{"compound": "low-density a-InGaZnO4 model with ρ = 4.75 g·cm⁻³", "system": "In atom (bonded to 5 O; 3.77 Å from the defect) at an O vacancy holding one H (charge +1; as H on metal; the missing O was bonded to 1 In and 3 Zn; nearest metals Zn at 1.9 Å, In at 1.9 Å, Zn at 2.0 Å, Zn at 3.1 Å and Zn at 3.2 Å)", "method": "DFT-r2SCAN", "remark": "not checked against measurements; a learned potential made the glass; without the cell's charged background, about 0.2 eV higher per unit of positive charge; with the core hole its sign may differ", "initial-state In 1s binding-energy shift (relative to its element's mean in the defect-free film) [eV]": 0.24, "initial-state In 1s binding-energy shift (relative to the same atom without the defect) [eV]": 0.08}